First-principles data

| crystal | symmetry | system | theory | result |
|---|---|---|---|---|
| C34H16 | P21/c | -0.75% biaxial strain in the (001) plane | HSE06+D3 | lattice constant a 11.43 Å; lattice constant b 5.135 Å; lattice constant c 15.76 Å; density 1.524 g/cm³; mean distance to the nearest neighbour 1.197 Å; shortest distance from C to its first shell of neighbours 1.080 Å |
| Te2O2SeS | No. 6 | - | CAM-B3LYP | onset of strong absorption (10 per μm) 5.635 eV; reflectance at 589 nm 18.73 %; refractive index at 589 nm 2.526; extinction coefficient at 589 nm 0.000; refractive index at 193 nm 4.303; extinction coefficient at 193 nm 1.389 |